Computed values

Compound, Case, Functional, Remark, Transition level above valence band of amorphous Al2O3 (+2/+1) [eV], Transition level below conduction band of amorphous Al2O3 (+2/+1) [eV]
V_N near the Al2O3/Al0.25Ga0.75N(0001) interface, "in Al0.25Ga0.75N, 4.0 Å from interface 1 on its Ga face (0001) facing Al2O3, bonded to 2 Al and 2 Ga", HSE, one site in one model; a metastable level; this method missed its lab check, 0.81, 4.63